Calculated properties

Ca2AuP (space group R-3m) was studied in r2SCAN+rVV10, where its enthalpy of formation equals -1.01 eV/atom. Ca3Au3In (space group Pnma) was studied in r2SCAN+rVV10, where its enthalpy of formation equals -0.79 eV/atom. Ag2GaAlSe4 (space group I-4) was studied in r2SCAN+rVV10, where its enthalpy of formation equals -0.61 eV/atom. defect chalcopyrite ZnGa2Se4 was studied in r2SCAN+rVV10, where its enthalpy of formation equals -0.76 eV/atom. Zr3GaO (space group Pnma) was studied in r2SCAN+rVV10, where its enthalpy of formation equals -1.49 eV/atom. LiSnBr3 (space group R3c) was studied in r2SCAN+rVV10, where its enthalpy of formation equals -1.17 eV/atom. Within r2SCAN+rVV10, CaSn3S4 (space group Cm) is found to have an enthalpy of formation of -0.94 eV/atom. Zr2C (space group Pn-3m) (spin-restricted) was studied in r²SCAN, where its enthalpy of formation equals 0.09 eV/atom. Within r²SCAN, LaNiBiO (space group P4/nmm) is found to have an enthalpy of formation of -1.72 eV/atom. SmInS3 (space group R3c) was studied in r2SCAN+rVV10, where its enthalpy of formation equals -1.52 eV/atom. Within r2SCAN+rVV10, SrSb2S4 (space group P2_1/c) is found to have an enthalpy of formation of -0.97 eV/atom. Ag16Al8B8TeS31 (space group P1) was studied in B3LYP, where its enthalpy of formation equals -0.65 eV/atom. Cs2AuBr5 (space group I4mm) was studied in r2SCAN+rVV10, where its enthalpy of formation equals -1.16 eV/atom. Within r2SCAN+rVV10, Sc5Se7 (space group P-1) is found to have an enthalpy of formation of -1.97 eV/atom. EuLu2O4 (space group Pnma) was studied in r²SCAN, where its enthalpy of formation equals -3.62 eV/atom. Cd3TeSe2 (space group Cmc21) was studied in r2SCAN+rVV10, where its enthalpy of formation equals -0.65 eV/atom.